| crystal | space group | case | functional | result |
|---|---|---|---|---|
| lanthanum zinc silicide (LaZnSi) | I4_1md, tetragonal | (110) slab, 6.0 Å thick | DFT-r2SCAN | DOS within ~0.2 eV of EF 0.535 states/eV per atom |
| SrLaIr2Ga2 | P-3m1 | - | r²SCAN+rVV10+SOC | DOS within ~0.2 eV of EF 0.626 states/eV per atom |
| Pd-Au-Cu compound Pd3Au3Cu2 | Immm, orthorhombic | (100) slab, 3.9 Å thick | r²SCAN+SOC | DOS within ~0.2 eV of EF 0.561 states/eV per atom |
| YPt2Ga | - | (10-10) film, about 11 Å thick (on the ordered crystal's own axes), with Ni for the outermost Pt | DFT-r2SCAN | DOS within ~0.2 eV of EF 0.547 states/eV per atom |
| silver germanide (Ag8Ge) | I4/mmm, tetragonal | (100) slab, 8.6 Å thick | DFT-r2SCAN | DOS within ~0.2 eV of EF 0.273 states/eV per atom |
| Ba-Sr-Zn compound Ba2Sr2Zn | - | thin (001)-oriented layer, thickness ≈ 13 Å, indices referred to the ordered cell | DFT-r2SCAN | DOS within ~0.2 eV of EF 1.235 states/eV per atom |
| La-Pd-Au-In compound LaPdAuIn | R3m, rhombohedral | (11-20) slab, 7.1 Å thick | DFT-r2SCAN | DOS within ~0.2 eV of EF 0.554 states/eV per atom |
| Sn2TaSSe5 | Cm, monoclinic | nanosheet, number of layers: 2 | r²SCAN+D3(BJ) | DOS within ~0.2 eV of EF 0.180 states/eV per atom |
| tungsten tin sulfide (WSnS4) | Cm, monoclinic | nanosheet, 1 ML | DFT-HSE06 | DOS within ~0.2 eV of EF 0.196 states/eV per atom |
| barium ruthenium germanide (BaRu2Ge2) | Fddd, orthorhombic | (010) slab, 7.9 Å thick | DFT-HSE06 | DOS within ~0.2 eV of EF 0.436 states/eV per atom |
| SnTiSe2Te2 | P2/m, monoclinic | - | r²SCAN+D3(BJ) | DOS within ~0.2 eV of EF 0.322 states/eV per atom |
| scandium nickel aluminum germanide (Sc2NiAl4Ge2) | I4/mmm, tetragonal | (001) slab, 9.3 Å thick | DFT-r2SCAN | DOS within ~0.2 eV of EF 0.566 states/eV per atom |
| Mn-Co-Zn compound MnCo5Zn2 | I4/mmm, tetragonal | (100) slab, 8.0 Å thick | DFT-PBEsol | DOS within ~0.2 eV of EF 1.139 states/eV per atom; spin polarization P close to the Fermi level -43.80 %; largest local spin magnetic moment μ_spin 3.310 μ_B |
| Hf2PSe2 | R-3m, rhombohedral | nanosheet, number of layers: 3 | OFR2 | DOS within ~0.2 eV of EF 0.313 states/eV per atom |
| W-Ir compound WIr | P4/mmm, tetragonal | - | GAM | DOS within ~0.2 eV of EF 0.435 states/eV per atom; average Fermi velocity 7.715 10⁵ m/s |
| Zr-Ni-In compound ZrNi2In5 | I4/mmm, tetragonal | - | DFT-r2SCAN | DOS within ~0.2 eV of EF 0.359 states/eV per atom |